LaSeS (P2_1/c) / r2SCAN meta-GGA / mass density 5.50 g/cm³ / decomposition energy (negative if stable) 49 meV atom⁻¹ / cohesion energy 5.19 eV/atom
Ni8Bi8SI (P4) / DFT (PBE) / mass density 9.07 g/cm³ / decomposition energy (negative if stable) 2 meV atom⁻¹ / cohesion energy 3.63 eV/atom / DOS at the Fermi level 0.56 per eV per atom
ScReC2 (Pnma) / r2SCAN meta-GGA / mass density 9.35 g/cm³ / decomposition energy (negative if stable) 105 meV atom⁻¹ / cohesion energy 7.04 eV/atom / DOS at the Fermi level 0.13 per eV per atom
AcThS3 (Pnma) / r2SCAN+rVV10 / mass density 7.36 g/cm³ / decomposition energy (negative if stable) 34 meV atom⁻¹ / cohesion energy 6.30 eV/atom / DOS at the Fermi level 0.37 per eV per atom